DFT results

A Pt dopant on an Au site (Pt_Au) in L10 AuCu (site fraction 1/16) was studied in LDA (remark: doubtful: it includes the strain energy of another functional's geometry), where its ΔE_sub equals -0.27 eV.
Within SCAN+rVV10, a Ta dopant on a Ca site (Ta_Ca) in infinite-layer CaCuO2 (site fraction 1/8) (remark: doubtful: it includes the strain energy of another functional's geometry) is found to have a ΔE_sub of 0.50 eV.
Within LDA, an In dopant on a Cd site (In_Cd) (site 1 of 6) in Cd2SSe (space group No. 6) (site fraction 1/12) (remark: doubtful: it includes the strain energy of another functional's geometry) is found to have a ΔE_sub of 0.67 eV.
A Si dopant on a Ga site (Si_Ga) in intermetallic CoGaSn (space group No. 216) (site fraction 1/8) was studied in LDA, where its ΔE_sub equals -0.01 eV.